First-principles data

As2 Ba1 Ca1 Zn1(110) [No. 36], d_slab = 8.4 Å | PBEsol | ionisation energy: 3.08 eV
Ag1 Ba2 O6 Sb1(100) [No. 87], d_slab = 5.6 Å | HSE06 | ionisation energy: 6.30 eV
As1 La1 Pd1(112̄0) [No. 194], d_slab = 8.7 Å | HSE06 (remark: doubtful: this k-mesh is coarse for a metal) | ionisation energy: 3.63 eV
Pb8S4TeSe3, sheet | r2SCAN (remark: doubtful) | ionisation energy: 4.48 eV
Co1 P1 Te1(010) [No. 29], d_slab = 17.4 Å | LAK | ionisation energy: 5.05 eV
Cd2 Mg2 S3 Te1(112̄0) [No. 156], d_slab = 8.4 Å | sX-LDA | ionisation energy: 6.04 eV
K2 Se3 Te1(001) [No. 14], d_slab = 18.8 Å | GAM | ionisation energy: 5.14 eV
Sn3Te2S4, sheet | PBEsol | ionisation energy: 5.91 eV
Hf2Pt2S3Se5, sheet | TASK (remark: doubtful) | ionisation energy: 5.84 eV
ilmenite-type ZnSiO3 [R-3], (11-20) surface, 4.8 Å film | optB88-vdW | ionisation energy: 6.94 eV
In6 S3 Se2 Te1 [No. 8], sheet, layer count 2 | PBE0@PBE (remark: doubtful) | ionisation energy: 6.62 eV
InPO4 [I-4], (100) surface, 5.2 Å film | LDA | ionisation energy: 8.38 eV
Al2 O3(101̄0) [No. 194], d_slab = 10.5 Å | HSE06 | ionisation energy: 7.12 eV
Sb2SeTe2 [P21/m], sheet, 2 layers | r²SCAN+D3(BJ) | ionisation energy: 5.02 eV
Al5 P4 Sb1(010) [No. 8], d_slab = 5.9 Å | HSE12s | ionisation energy: 5.89 eV
KInGe2O6 [C2/c], (001) surface, 8.2 Å film | LDA | ionisation energy: 5.83 eV
Cd3 Cl2 O2(001) [No. 14], d_slab = 8.9 Å | r2SCAN | ionisation energy: 6.66 eV
F2 Mn1 O6 S2 [No. 147], sheet, layer count 2 | HSE06+D3(BJ) | ionisation energy: 7.92 eV
Ge1 Si2 Sn1(010) [No. 42], 19.4 Å layer with hydrogen surface passivation | LDA | ionisation energy: 4.32 eV
Fe1 Hf2 Pt1 Sb2(110) [No. 122], d_slab = 4.4 Å | r2SCAN | ionisation energy: 4.02 eV
Zr2NiS4 [Cm], (010) surface, 7.3 Å film | LDA | ionisation energy: 4.76 eV
Cl1 Sb1 Se1 [No. 12], sheet, layer count 2 | HSE06+D3 | ionisation energy: 6.38 eV
W2Mo3S5Se5 [Cm], sheet, 2 layers | rVV10 (remark: doubtful) | ionisation energy: 5.46 eV
Cs1 H3 Na2(100) [No. 71], d_slab = 8.2 Å | PBEsol | ionisation energy: 3.94 eV